Simulation summary

Calculations on C2SiW [P6_3mc] ((0001) biaxial strain, ε = -1.5%) with GGA-PBE yield a lowest optical phonon frequency at Γ (imaginary shown as negative) of 50.30 cm-1.
Calculations on FeMnNi [Cm] (-1.5% uniaxial strain parallel to [010]) with GGA-PBE yield a magnetic moment of 0.0 Bohr magnetons per atom.
Calculations on HfO6SiSn [P2] ((001) plane strained biaxially by +2%, remaining dimensions unchanged) with MACE-MPA-0 (machine-learned potential) yield an energy difference ΔE with respect to the unstrained lattice of 7.928 meV per atom and a half-trace of the in-plane stress tensor (compression negative) of 3.072 GPa.
Calculations on a sheet of ZrSnSe2Te2 (+2.4% uniaxial strain along a shortest lattice vector) with GGA-PBEsol yield a work function Φ of 5.5 eV.
With GGA-PBE, we obtain for SiGe5N8 [Pm] (+1.6% biaxial strain in the (001) plane) a volume per atom of 13 A^3/atom.
With optB88-vdW, we obtain for hexagonal CrSi2 (uniaxial ε_[0001] = +2.4%, ε⊥ = 0) an electron effective mass m* of 0.87 m_e. Experimentally, unstrained CrSi2 (C40, P6222) has an electron mass of 20.2 m_e (density-of-states).
Calculations on Bi2O7Os2 pyrochlore with SevenNet-0 (machine-learned potential) yield a volume per atom of 13 A^3/atom.
With GFN1-xTB (tight binding), we obtain for As5Ga3In3Sb [Cm] (uniaxial ε_[010] = +2.25%, ε⊥ = 0) an energy difference ΔE with respect to the unstrained lattice of 3.414 meV per atom and a σ_uniaxial (tensile > 0) of 1.835 GPa.
Calculations on FeInLi2O4 [I-4m2] (+3.6% [100]/[001] shear strain) with LDA yield an average nearest-neighbor distance ⟨dNN⟩ of 1.995 Å, a shortest Li–X distance (X in the first shell) of 2.038 Å and a longest center-to-vertex distance in the Li coordination polyhedron of 2.249 Å.
Calculations on ordered Hf0.5ZrTi0.5N [Amm2] with GGA-PBEsol yield a volume per atom of 15 A^3/atom.
With GGA-PBEsol, we obtain for rock-salt CaS [Fm-3m] a total (electronic + ionic) dielectric constant of 12. In the lab, it shows a static permittivity of 9.3.
Calculations on ordered CoGe0.4Si0.6 [P4/mmm] (at 4 GPa) with GGA-PBEsol yield a relative volume change of -1.850 %.
With GGA-PBE, we obtain for lanarkite-type MoO5Pb2 (+2% uniaxial strain parallel to [010]) (remark: doubtful) an electron effective mass m* of 1.10 m_e.
Calculations on ordered W0.25Mo0.75S0.75Te1.25 [Pm] with r²SCAN (remark: doubtful) yield an electron effective mass m* of 0.62 m_e.
With GGA-PBE, we obtain for GeIr3PtSi3 [Pm] (+0.8% uniaxial strain parallel to [010]) a calculated energy band gap of 0.0 eV.
With SCAN, we obtain for HgSSnTe [Pmm2] an electronic DOS in a window of about ±0.2 eV centered on the Fermi energy of 0.168 states/eV per atom and a mean Fermi velocity ⟨vF⟩ of 5.884 10⁵ m/s.